Simulation summary

* 1.8 HCl per nm² adsorbed on hydroxylated wurtzite ZnO(0001) with 5.6 bridging OH per nm², removal of one surface atom as H2O(g), surface unit cell of 1.08 nm²: rev-vdW-DF2//r²SCAN+rVV10 (remark: not checked against measurements; a rebuilt layer, which a real surface needn't reach; an upper bound; the polar slab has an unscreened field) lowest-energy removal cost among the sites examined, any ligands taken off the surface 1.23 eV